Simulation summary

diffusion of the pair of substitutional P and a vacancy on Ni sites along the Σ7 (321)[-111] symmetric tilt grain boundary in CsCl-type NiAl; RPBE (remark: not checked against measurements; a path might leave an antisite behind); minimum migration barrier over directions, relative to the bulk value: -0.17 eV; migration barrier in the easiest direction minus the bulk's, plus the segregation energy: -1.50 eV